Simulation summary

* 2H-MoSe2 (space group P63/mmc), interstitial Mn: r2SCAN+rVV10 (remark: this charge state isn't settled) d_min(Mn–Se), q = 0 2.55 Å
* MgZnSe2 (space group P-4m2), Mn on Mg's site, an ordered alloy: r2SCAN+rVV10 d_min(Mn–Se), q = +1 2.48 Å, magnitude of the Mn displacement from its lattice site for defect charge +1 0.02 Å, d_min(Mn–Se), q = 0 2.54 Å, magnitude of the Mn displacement from its lattice site for defect charge 0 0.01 Å